DFT results

With HSE06, we obtain for perrierite-type Sr4Ti5Si4O22 (space group #12) a calculated smallest direct gap of 3.58 eV and a calculated E_gap with SO coupling of 3.58 eV.
Calculations on TiCrFeAl (space group #216) with HSE06 yield a calculated smallest direct gap of 2.01 eV.
With r2SCAN+U, we obtain for Na2NiCl2F2 (space group C2/m) a calculated smallest direct gap of 4.11 eV.
Calculations on SrTiVO5 (space group #15) with HSE06 yield a calculated smallest direct gap of 1.88 eV.
Calculations on Rb2NpNb3O12 (space group #166) with HSE06 yield a calculated smallest direct gap of 2.59 eV, a calculated E_gap with SO coupling of 2.26 eV and a calculated Eg^dir (with SOC) of 2.26 eV.
Calculations on rhombohedral LaFeO3 with GW (G0W0 from r2SCAN) yield a calculated smallest direct gap of 3.03 eV, a calculated E_gap with SO coupling of 3.03 eV, a spectral weight of the quasiparticle peak at the VBM of 0.70 and a quasiparticle weight at the conduction band minimum of 0.65.
Calculations on Cs2KTlF6 (space group C2/m) with HSE06 yield a calculated smallest direct gap of 6.05 eV, a calculated E_gap with SO coupling of 5.82 eV and a calculated Eg^dir (with SOC) of 6.03 eV.
Calculations on natrochalcite-type NaNi2H3S2O10 with HSE06 yield a calculated smallest direct gap of 5.59 eV.